First-principles data

According to GLLB-SC, an ultrathin sheet of Bi1 Sb3 Se3 Te3 (+2.4% in-plane biaxial strain) has a harmonic average of the effective mass of holes over crystal directions of 0.672 m_e.
According to r2SCAN, SiGe5N8 [Pm] (+1.5% uniaxial strain along [001]) (remark: doubtful) has a harmonic average of the effective mass of holes over crystal directions of 5.099 m_e.
According to optB86b-vdW, hexagonal S2 Ti1 [P6_3mc] (same cell size and shape as SnS2) has a harmonic average of the effective mass of holes over crystal directions of 0.732 m_e.
At the PBEsol level, rhombohedral Ag3 As1 Se3 [R3c] (under biaxial strain of +2.25% in the (0001) plane, other dimensions fixed) shows a harmonic average of the effective mass of holes over crystal directions of 0.467 m_e, a strain-induced change in total energy of 5.004 meV per atom and a mean biaxial stress (tension positive) of 1.709 GPa.